Calculated properties

Crystal  Symmetry  Method  Bulk modulus B_0 [GPa]
Cr3NbHf2N6  P3m1  PET-OMat-S (machine-learned potential)  211